formula  symmetry  case  theory  remark  result
mercury thallium tin iodide HgTl$_2$SnI$_4$  C2/m  (0 1 0) slab, 7.0 Å film  HSE12s  doubtful: it includes the strain energy of another functional's geometry  surface energy 0.1 J/m²
Ti2GaN  P63/mmc  -  BEEF-vdW  -  density of states within about 0.4 eV of the Fermi level 0.448 states/eV per atom
barium tantalum oxide BaTa$_2$O$_6$  C2/m  (1 1 0) slab, 14.3 Å film  PBEsol  -  electron affinity 2.5 eV
ZrPd$_{14}$Bi intermetallic  P4/mmm  neutral Bi on the Pd site (site 2 of 5), 32-atom cell, from the pure elements  PBEsol  -  defect formation energy -1.0 eV
La$_5$Ag$_3$ intermetallic  P4/mmm  (1 1 0) slab, 5.3 Å film  PBEsol  -  work function 2.9 eV
Ta2Sn3S2Se8  P3m1  -  rVV10  -  density of states within about 0.4 eV of the Fermi level 0.347 states/eV per atom
cesium beryllium bromide CsBeBr$_3$  C2/m  Te at the Br position (5-fold site), 1 in 24  PBEsol  -  substitution energy 3.0 eV
potassium calcium tin oxide K$_2$CaSnO$_4$  P2/m  neutral Ca on the Sn site, 32-atom cell  r²SCANh  -  computed widest gap near the Fermi level 3.177 eV; net spin moment of the cell 2 μB; largest spin moment on one atom 0.741 μB
CoPd$_3$ intermetallic  R-3m  (11-20) slab, 4.0 Å film  GAM  -  density of states within about 0.2 eV of the Fermi level 1.538 states/eV per atom; spin polarisation near the Fermi level -72.79 %; largest spin moment on one atom 2.207 μB
calcium vanadium oxide Ca$_2$VO$_3$  Immm  neutral vanadium on the Ca site, 36-atom cell  LDA  -  net spin moment of the cell 3 μB; largest spin moment on one atom 2.813 μB
magnesium lutetium titanium oxide MgLu$_2$TiO$_6$  P2$_1$/c  Sc at the Ti position, 1 in 4  PBEsol  -  substitution energy 2.1 eV
Ag2Sn  C2/m  -  mBEEF  -  density of states within about 0.4 eV of the Fermi level 0.317 states/eV per atom
calcium manganese oxide Ca$_2$MnO$_4$  -  (010) film, about 14 Å thick (on the ordered crystal's own axes)  HSE06  -  computed band gap 2.8 eV
copper zinc tin sulfide Cu$_2$ZnSnS$_4$  I-42m  Ta at the Sn position, 1 in 4  EV93  doubtful: the moment doesn't fit the electron count, so bands are partly filled on this k-mesh  computed widest gap near the Fermi level 0.323 eV; computed gap between filled and empty levels 0.000 eV
ordered MgGe$_{0.5}$Si$_{0.5}$N$_2$  Pmn2$_1$  (1 1 0) slab, 8.4 Å film  PBEsol  -  computed band gap 1.8 eV
PtZn$_3$ intermetallic  Pm-3m  neutral missing Pt atom, 32-atom cell, Zn-rich  PET-OMAD-S (machine-learned potential)  -  defect formation energy 0.0 eV